Computed values

PuGe3 in Pm-3m by PBEsol → plasma energy ħω_p per spin 1.8 eV, DOS at EF per spin channel 0.86 per eV per atom, electron-phonon coupling strength for carriers of either spin 0.26, transport EPC parameter in each spin channel 0.44
In8Mg3Ba3 in Immm, no. 71 by r2SCAN → unscreened plasma energy ħω_pl 3.1 eV, Fermi velocity vF (rms) 0.59 ×10⁶ m/s, D(EF) including both spins 0.31 per eV per atom, electron–phonon coupling constant λ 0.33, transport electron-phonon coupling constant 0.32, phonon energy at which the cumulative transport electron-phonon coupling reaches half its total 9.9 meV
orthorhombic ruthenium diboride by r2SCAN → unscreened plasma energy ħω_pl 3.6 eV, Fermi velocity vF (rms) 0.50 ×10⁶ m/s, electron–phonon coupling-weighted log-average phonon energy ħω_log 30 meV, α²F(ω)/ω-weighted RMS phonon energy 44 meV, EPC constant λ × second moment of the phonon energy ⟨ω²⟩ 770 meV², phonon energy at which the cumulative electron-phonon coupling λ(ω) reaches half its total 25 meV
CsCl-type AuMg by r2SCAN → unscreened plasma energy ħω_pl 9.0 eV, Fermi velocity vF (rms) 1.43 ×10⁶ m/s, D(EF) including both spins 0.26 per eV per atom, electron–phonon coupling constant λ 0.39, transport electron-phonon coupling constant 0.43, phonon energy at which the cumulative transport electron-phonon coupling reaches half its total 6.7 meV